Computed values

When RbYHf2O6 (space group P21/c) is calculated with r²SCAN+rVV10, the density is 7.40 g/cm³, the energy above competing phases is 20 meV/atom and the cohesive energy is 7.12 eV/atom.

We ran r2SCAN on NaY3Sc4Si3Te (space group P4/nmm) and found that its density is 3.91 g/cm³, its energy above competing phases is 101 meV/atom, its cohesive energy is 4.54 eV/atom and its states at Fermi level is 0.50 per eV per atom.

When Mn₄SiBi₂ (space group No. 140) is calculated with r2SCAN, the density is 8.26 g/cm³, the energy above competing phases is 130 meV/atom, the cohesive energy is 3.21 eV/atom and the states at Fermi level is 0.51 per eV per atom.

We ran r2SCAN on HfTi₂SbN₂ (space group No. 194) and found that its density is 8.71 g/cm³, its energy above competing phases is 149 meV/atom, its cohesive energy is 6.00 eV/atom and its states at Fermi level is 0.67 per eV per atom.

We ran r2SCAN on Hg3WO5 (space group P3m1) and found that its density is 9.46 g/cm³, its energy above competing phases is 94 meV/atom and its cohesive energy is 3.78 eV/atom.

When Ti2C (space group Fd-3m) is calculated with r2SCAN, the density is 4.47 g/cm³, the cohesive energy is 6.41 eV/atom and the states at Fermi level is 0.376 per eV per atom.

We ran r2SCAN on Ba₉Pd₆N₂ (space group No. 148) and found that its density is 6.06 g/cm³ and its cohesive energy is 3.63 eV/atom.

When Li₂CuGa₄ (space group No. 123) is calculated with r2SCAN, the density is 5.53 g/cm³, the energy above competing phases is 113 meV/atom, the cohesive energy is 2.80 eV/atom and the states at Fermi level is 0.30 per eV per atom.

We ran r²SCAN+rVV10 on Ba₁₃In₁₄OSe₁₂ (space group No. 8) and found that its density is 5.59 g/cm³, its energy above competing phases is 46 meV/atom, its cohesive energy is 4.07 eV/atom and its states at Fermi level is 0.15 per eV per atom.

When Pd12Cu3Sn4 (space group P63/m) is calculated with r2SCAN, the density is 11.02 g/cm³, the energy above competing phases is 37 meV/atom, the cohesive energy is 4.28 eV/atom and the states at Fermi level is 0.35 per eV per atom.

We ran r²SCAN+rVV10 on Sc₂Cr₃O₁₂ (space group No. 42) and found that its density is 3.24 g/cm³ and its cohesive energy is 5.55 eV/atom.

We ran r2SCAN on stannite-type Cu₂HgGeS₄ and found that its density is 5.52 g/cm³, its energy above competing phases is -1 meV/atom and its cohesive energy is 3.37 eV/atom. Measurements on it find a density of 5.5339 g/cm³ (low-temperature tetragonal, calculated from X-ray cell).

When ordered Zr₂W₁.₅Mo₁.₅Re (space group No. 166) is calculated with r2SCAN, the density is 12.03 g/cm³, the energy above competing phases is -1 meV/atom, the cohesive energy is 6.78 eV/atom and the states at Fermi level is 0.45 per eV per atom.

When InBr (space group No. 63) is calculated with optB86b-vdW, the density is 5.10 g/cm³ and the energy above competing phases is -40 meV/atom. Measurements on it find a density of 4.96 g/cm³ (orthorhombic, 298 K).

We ran r2SCAN on Ta₄P (space group No. 97) and found that its density is 14.41 g/cm³, its energy above competing phases is 254 meV/atom, its cohesive energy is 7.28 eV/atom and its states at Fermi level is 0.93 per eV per atom.

When K2SrTaO4F (space group Pnma) is calculated with r2SCAN, the density is 4.22 g/cm³ and the cohesive energy is 5.60 eV/atom.